DFT results

crystal  space group  method  density of states within about 0.4 eV of the Fermi level [states/eV per atom]
Ni6ZnAl8  R-3  DFT-LDA  0.322